Calculated properties

- Pt diffusion in bulk hcp Ru: RPBE (remark: the same calculation in r2SCAN missed its lab check) vacancy-mediated migration barrier of substitutional Pt on Ru sites, as an Pt–vacancy pair 2.24 eV